Calculations on rhombohedral ordered Hg0.6Zn0.4S in R3m ((11-20) plane strained biaxially by +2%, remaining dimensions unchanged) with DFT (r2SCAN) yield a computed bandgap of 0.24 eV.
With WC, we obtain for cubic MnIrCoSn in F-43m (ε_[110] = +2%, uniaxial) a computed bandgap of 0.00 eV.
Calculations on trigonal TiMoCo in P3m1 with DFT (r2SCAN) yield a theoretical density of 7.741 g/cm^3, an average distance from each atom to its closest neighbor of 2.594 Å, an a-axis lattice constant of 2.780 Å, a c-axis length of 6.498 Å and an average distance from the Ti site to its 12 nearest neighbors of 2.752 Å.
With PBEsol+DMFT, we obtain for orthorhombic Ti2Ta2CoAl7 in Imm2 (biaxially strained by -1.5% in the (001) plane) a largest persistent d-electron local moment in the paramagnet of 0.368 μ_B, a max. instantaneous d moment of 1.634 μ_B and a quasiparticle mass renormalization of 1.268.
With DFT (r2SCAN), we obtain for alpha-B2O3 in P3121 (started as P31) a computed minimum direct band gap of 7.605 eV.
With DFT (LDA), we obtain for hexagonal ZnPd2In in P63/mmc a relative energy vs. the Fm-3m polymorph of 164.3 meV/atom.
Calculations on monoclinic Si2H2Cl4 in P21/c with rVV10 yield a cell volume per atom of 22.3 Å^3/atom.
Calculations on rhombohedral SiCl3 in R-3 with PET-OMat-S+D3(BJ) (machine-learned potential) yield a cell volume per atom of 29.4 Å^3/atom.
With DFT (r2SCAN), we obtain for trigonal Sn6GeSi5 in P3m1 a cell volume per atom of 27.4 Å^3/atom.
With RPA@r2SCAN, we obtain for orthorhombic TaMo2BC in Pmc21 (remark: doubtful: it includes the strain energy of another functional's geometry) a formation energy of -0.11 eV/atom.
Calculations on monoclinic FeNb2S6 in Cm with vdW-DF-C09 (remark: doubtful) yield a directionally averaged hole effective mass (harmonic mean) of 2.067 m₀.
Calculations on trigonal La3Y2AlO9 in P3m1 with DFT (r2SCAN) yield a cell volume per atom of 14.2 Å^3/atom.